| compound | case | method | remark | result |
|---|---|---|---|---|
| thermal ALD of Ru on Ru(0001) from Ru(cymene)(chd), then O2, then NH3 | doses: 10 Pa for 2 s then 100 Pa for 10 s then 100 Pa for 10 s, with 5 s purges, chd: 1,3-cyclohexadiene, cymene: p-cymene | a mean-field microkinetic model on r2SCAN+rVV10//rev-vdW-DF2 (worse than guessing on published processes) | this model missed its lab check; the model has no sink for the precursor's carbon, so any that stays limits growth; self-limited growth | net Ru atom uptake per ALD cycle at 400 °C 2.0 atoms/nm² |
| thermal ALD of RuSi on Ru/Si-terminated CsCl-type RuSi(110) from Ru(EtCp)2, then SiHCl3, then H2 | doses: 10 Pa for 2 s then 100 Pa for 10 s then 100 Pa for 10 s, with 5 s purges | a mean-field microkinetic model on rev-vdW-DF2 (worse than guessing on published processes) | this model missed its lab check; growth from the precursor alone may be false; the model has no sink for the precursor's carbon, so any that stays limits growth; some by-products' volatility is assumed; no growth of RuSi, with solid SiC favoured; that may be false, as this functional puts deposition too far uphill | net Ru atom uptake per ALD cycle at 200 °C 0.00 atoms/nm²; net Si atom uptake per ALD cycle at 200 °C 0.00 atoms/nm² |